Computed values

1. WSSe (No. 187), P-6m2 order with 35% unlike pairs: PET-OMAD-S+D3(BJ) (machine-learned potential) energy relative to the P63mc order 3.967 meV/atom
2. MgZn2O3 (magnesium zinc oxide) (No. 156), P3m1 order with 17% unlike pairs: DFT-PBE energy relative to the P63mc order 2.150 meV/atom
3. PbSiC2 (No. 156), P3m1 order with 25% unlike pairs: DFT-PBEsol (remark: doubtful: it includes the strain energy of another functional's geometry) energy relative to the P63mc order 31.85 meV/atom
4. HgMgSe2 (mercury magnesium selenide) (No. 156), P3m1 order with 25% unlike pairs: SevenNet-l3i5 (machine-learned potential) energy relative to the P63mc order -12.68 meV/atom
5. TiSiC2 (No. 156), P3m1 order with 25% unlike pairs: DFT-PBE energy relative to the P63mc order -46.18 meV/atom
6. WAsBr (No. 164): MACE-MPA-0 (machine-learned potential) (remark: doubtful: it includes the strain energy of another functional's geometry) energy relative to the P63mc order -6.901 meV/atom
7. ZrSiC2 (No. 156), P3m1 order with 25% unlike pairs: DFT-PBE energy relative to the P63mc order -65.11 meV/atom
8. Ga2AlN3 (P3m1), P3m1 order with 33% unlike pairs: PBE+D3 (remark: doubtful: it includes the strain energy of another functional's geometry) energy relative to the P63mc order -0.102 meV/atom
9. Zn2SSe (No. 156), P3m1 order with 38% unlike pairs: DFT-PBE energy relative to the P63mc order -0.121 meV/atom